At the r2SCAN level, BiOTeSe2 in P4/nmm shows a states at the Fermi level of 0.14 per eV per atom.
According to r2SCAN, Au6Zn8Ga in R-3 has a states at the Fermi level of 0.26 per eV per atom.
At the r2SCAN level, K2PaIr3O12 in C2 shows a states at the Fermi level of 0.19 per eV per atom.
At the r2SCAN level, Zr4C2PS in P-6m2 shows a states at the Fermi level of 0.38 per eV per atom.
According to r2SCAN, Sc2ZrGa3 in Cmmm has a states at the Fermi level of 0.61 per eV per atom.
According to r2SCAN, Sc6Pd5 in Cmmm has a states at the Fermi level of 0.57 per eV per atom.
According to r2SCAN, UCoGe in Pnma has a states at the Fermi level of 0.48 per eV per atom.
At the r2SCAN level, ScRhCuGa in F-43m shows a states at the Fermi level of 0.53 per eV per atom.